First-principles data

Task: estimate the HISS result for an O vacancy near the interface of SiO2 on Si0.75Ge0.25(001) at its own lattice constant (3.1 Å from interface 1 in a-SiO2, coordinated by 2 Si) (remark: one site in one model; one charge is only metastable; the same calculation in HSE06 missed its lab check).
Answer: thermodynamic charge transition level ε(+1/0) referenced to the Si0.75Ge0.25 valence band maximum -2.33 eV